Computed values

Compound & Method & Remark & Energy relative to the Cmc21 structure [meV/atom] \\
\hline
romarchite (SnO) & r2SCAN+rVV10 & doubtful: it includes the strain energy of another functional's geometry & -154.4 \\